Calculated properties

intermetallic MgNiAl5 (space group Cmcm, no. 63) by r2SCAN → crystal density 3.19 g/cm3, decomposition energy (negative if stable) 19 meV per atom, cohesive energy per atom 3.70 eV per atom, N(EF) 0.29 per eV per atom
SnTeO4 (space group P21/c) by r²SCAN+rVV10 → crystal density 6.51 g/cm3, decomposition energy (negative if stable) 67 meV per atom, cohesive energy per atom 4.37 eV per atom
intermetallic Nb2MoZn6 (space group P-3m1, no. 164) by r2SCAN → crystal density 8.66 g/cm3, decomposition energy (negative if stable) 2 meV per atom, cohesive energy per atom 3.22 eV per atom, N(EF) 0.46 per eV per atom
YCr2Mo5O12 (yttrium chromium molybdenum oxide) (space group R3, no. 146) by r²SCAN+U → crystal density 6.11 g/cm3
MgSc2Te4 (space group Fd-3m) by r²SCAN+rVV10 → crystal density 4.74 g/cm3, cohesive energy per atom 4.21 eV per atom
BaNiTiO4 (barium nickel titanium oxide) (space group I4/mmm, no. 139) by r²SCAN+U → crystal density 6.10 g/cm3, decomposition energy (negative if stable) 42 meV per atom
GdBi3O6 (space group P-42m) by r²SCAN+rVV10 → crystal density 8.66 g/cm3, decomposition energy (negative if stable) 16 meV per atom, cohesive energy per atom 4.86 eV per atom
ZrNb2O5 (zirconium niobium oxide) (space group P-1, no. 2) by r²SCAN+rVV10 → crystal density 5.87 g/cm3, decomposition energy (negative if stable) 44 meV per atom, cohesive energy per atom 7.24 eV per atom
La2HfO4 (lanthanum hafnium oxide) (space group Cmce, no. 64) by r2SCAN → crystal density 7.38 g/cm3, cohesive energy per atom 7.01 eV per atom
vanadium(III) oxyfluoride (space group Cmmm, no. 65) by r²SCAN+U → crystal density 4.48 g/cm3, decomposition energy (negative if stable) 112 meV per atom [measured: VOF (rutile, P42/mnm): density 4.41 g/cm³ (X-ray density, X-ray cell)]
NaCuO (sodium copper oxide) (space group I4/mmm, no. 139) by r2SCAN → crystal density 3.84 g/cm3, decomposition energy (negative if stable) -49 meV per atom, cohesive energy per atom 3.71 eV per atom
CoNi2P (cobalt nickel phosphide) (space group I-4, no. 82) by r²SCAN+rVV10 → crystal density 8.08 g/cm3, decomposition energy (negative if stable) 36 meV per atom, cohesive energy per atom 4.98 eV per atom, N(EF) 0.35 per eV per atom
cobalt pyrovanadate (space group C2/c, no. 15) by r²SCAN+U → crystal density 3.73 g/cm3
TlPm4Se3 (thallium promethium selenide) (space group I4/mmm, no. 139) by r²SCAN+rVV10 → crystal density 7.79 g/cm3, decomposition energy (negative if stable) -9 meV per atom, N(EF) 0.29 per eV per atom
aluminum telluride (space group C2/m, no. 12), without spin polarization by r²SCAN+rVV10 → crystal density 4.36 g/cm3, cohesive energy per atom 3.50 eV per atom [measured: Al2Te3 (hexagonal): density 4.5 g/cm³ (298 K); Al2Te3 (phase not stated): cohesive energy 3.36 eV per atom (heats of formation)]
intermetallic VCrAl (space group P3m1, no. 156) by r2SCAN → crystal density 5.05 g/cm3, cohesive energy per atom 4.09 eV per atom, N(EF) 0.74 per eV per atom
ScIrSbTe5 (space group C2/m, no. 12) by r²SCAN+rVV10 → crystal density 7.25 g/cm3, decomposition energy (negative if stable) 85 meV per atom, cohesive energy per atom 3.94 eV per atom, N(EF) 0.39 per eV per atom
intermetallic TiMo2In (space group P4/nmm, no. 129) by r2SCAN → crystal density 8.24 g/cm3, decomposition energy (negative if stable) 115 meV per atom, cohesive energy per atom 4.66 eV per atom, N(EF) 0.64 per eV per atom
BaMnCoGa2P (space group P4/nmm, no. 129) by r2SCAN → crystal density 5.75 g/cm3, decomposition energy (negative if stable) 125 meV per atom, cohesive energy per atom 3.70 eV per atom, N(EF) 0.29 per eV per atom
Ca3MnAsF5 (space group P6_3mc, no. 186) by r²SCAN+U → crystal density 3.57 g/cm3, decomposition energy (negative if stable) 83 meV per atom
MgRu2Se5 (space group Pmn21) by r²SCAN+rVV10 → crystal density 6.79 g/cm3, decomposition energy (negative if stable) 56 meV per atom, cohesive energy per atom 4.31 eV per atom
SrBeSi5 (strontium beryllium silicide) (space group P2_1/c, no. 14) by r2SCAN → crystal density 2.99 g/cm3, cohesive energy per atom 4.28 eV per atom, N(EF) 0.02 per eV per atom
HgGeBr3 (space group P-1, no. 2), without spin polarization by r²SCAN+rVV10 → crystal density 5.51 g/cm3, cohesive energy per atom 2.37 eV per atom
Cr2Ru2O11 (space group R-3c) by r²SCAN+U+rVV10 → crystal density 4.17 g/cm3, decomposition energy (negative if stable) 69 meV per atom